Calculated properties

Q: What does r²SCAN give for Y2RuAg in No. 123?
A: The electrons per atom (filled shells, Y 4d) is 2.1, the band centre from the Fermi level (filled shells, Y 4d) is -1.90 eV, the electrons per atom (filled shells, Ru 4d) is 7.5, the band centre from the Fermi level (filled shells, Ru 4d) is -1.54 eV, the electrons per atom (filled shells, Ag 4d) is 9.7 and the band centre from the Fermi level (filled shells, Ag 4d) is -5.54 eV.

Q: What does r²SCAN give for WRh4Pt4 in No. 1?
A: The volume is 14.6 Å³/atom.

Task: estimate the r²SCAN result for Y4MgRh3O12 in No. 2.
Answer: log moment slope with log volume 0.13 and hydrostatic bulk modulus 190 GPa

Q: What does r²SCAN give for α-molybdenum digermanide?
A: The permittivity at 633 nm (ε1) is 24 and the permittivity at 633 nm (ε2) is 11.